Crystal  Theory  log10 of the phononless hole Auger coefficient [cm⁶/s]
Ga3InAs3P (ε = +2%)  golden rule with model ε(q) on k·p from HSE with spin-orbit coupling, exact exchange interpolated by composition  -28.81